{"compound": "gas-phase dissociative ionization e⁻ + ZnEt(NMe2) → ZnEt + NMe2⁺ + 2 e⁻", "method": "ωB97M-V//ωB97X-D3(BJ)", "remark": "not checked against measurements; unsure, as CCSD(T) disagrees; a ground state's spin is unsure; the ion is taken intact, though it has a lower isomer", "thermodynamic energy threshold E_thr at 0 K [eV]": 11.72}
{"compound": "unmodified ZrO2(-111) in the monoclinic phase", "system": "ordered monolayer of the alcohol C18H38O (R-OH → RO* + H*, R = octadecyl, H* on a surface anion), 2-molecule cell, 4.51 molecules/nm²", "method": "rev-vdW-DF2", "remark": "not checked against measurements; protons moved, so the layer isn't quite the equation's product", "ΔE_rxn per molecule (vs uncoated surface + gas, negative if favourable) [eV]": -2.69, "areal reaction energy ΔE/A (uncoated surface and gas as reference, ΔE < 0 favorable) [eV/nm²]": -12.1}
{"compound": "gaseous CH2F", "system": "name: fluoromethyl radical", "method": "ωB97X-D3(BJ)", "harmonic vibrational frequency of mode 1 of 6 (ascending order) [cm^-1]": 553, "harmonic vibrational frequency of mode 2 of 6 (ascending order) [cm^-1]": 1181, "harmonic vibrational frequency of mode 3 of 6 (ascending order) [cm^-1]": 1206, "harmonic vibrational frequency of mode 4 of 6 (ascending order) [cm^-1]": 1475, "harmonic vibrational frequency of mode 5 of 6 (ascending order) [cm^-1]": 3154, "harmonic vibrational frequency of mode 6 of 6 (ascending order) [cm^-1]": 3308}
{"compound": "breakdown of CCHCHCC already adsorbed on rhodium (211) into CCHCHC* and adsorbed C", "method": "rev-vdW-DF2", "remark": "not checked against measurements", "reaction energy E_rxn, non-interacting separate adsorbates [eV]": -0.30}
{"compound": "wurtzite AlN", "space_group": "P63mc", "system": "interstitial B, charge +1, no free-carrier scattering, 1e20 defects/cm³", "method": "HSE06 (partly with r²SCAN force constants) + T-matrix and Boltzmann transport", "remark": "the same calculation in r2SCAN missed its lab check on dopants that give free carriers; the defect's scattering is probably a little low", "average inverse relaxation time for phonon-defect scattering at 2 THz (force-constant change ΔK only) [ns⁻¹]": 0.54, "average inverse relaxation time for phonon-defect scattering at 3 THz (force-constant change ΔK only) [ns⁻¹]": 3.4, "average inverse relaxation time for phonon-defect scattering at 4 THz (force-constant change ΔK only) [ns⁻¹]": 16, "average inverse relaxation time for phonon-defect scattering at 6 THz (force-constant change ΔK only) [ns⁻¹]": 210, "average inverse relaxation time for phonon-defect scattering at 8 THz (force-constant change ΔK only) [ns⁻¹]": 120, "average inverse relaxation time for phonon-defect scattering at 12 THz (force-constant change ΔK only) [ns⁻¹]": 93}
{"compound": "quartz (SiO2)", "space_group": "P3221", "system": "copper in an interstitial position neighboring carbon substituting for oxygen (Cu_i–C_O), charge 0, spin 1/2, about C1 symmetry, nucleus: Cu with 1 C at 1.82 Å and 1 O at 1.94 Å, part of the defect, 1.82 Å from the atom with the most spin", "method": "r²SCAN on HSE06 geometries", "remark": "transition-metal guests' couplings missed their lab check; much of the isotropic part may be the PAW potential's error; the orbital term is left out, and may be large", "A_iso(⁶³Cu) [MHz]": -163}
{"compound": "non-crystalline In-Zn oxide of metal composition In:Zn = 1:2", "system": "O atom (bonded to 4 Zn; 3.25 Å from the defect) at an O vacancy (charge 0; the missing O was bonded to 1 In and 3 Zn; nearest metals In at 1.9 Å, Zn at 2.0 Å, Zn at 2.5 Å, Zn at 2.6 Å and Zn at 3.3 Å)", "method": "LAK on r²SCAN geometries", "remark": "such values missed their lab check; a learned potential made the glass; the structure isn't a minimum in HSE06; includes a lasting rearrangement of the glass; the sign means little, as η is near 1", "¹⁷O quadrupole coupling constant (C_Q) [MHz]": -2.38}
{"compound": "amorphous indium gallium zinc oxide with an atomic ratio of In:Ga:Zn = 4:1:1", "system": "O atom (neighbours Zn at 2.05 Å (which has 4 O), Zn at 2.08 Å (4 O), In at 2.17 Å (3 O), In at 2.22 Å (6 O); 3.12 Å from the defect) at an O vacancy (charge +1; the missing O was bonded to 2 In and 1 Ga; nearest metals In at 1.5 Å, Ga at 2.6 Å, In at 2.7 Å, Zn at 3.2 Å and In at 4.7 Å)", "method": "LAK on r²SCAN geometries", "remark": "a learned potential made the glass; this form is never the stable one in HSE06", "s-like net spin within the atom's PAW radius [electrons]": 0.006, "p spin population ρp inside the atom's PAW sphere [electrons]": 0.061}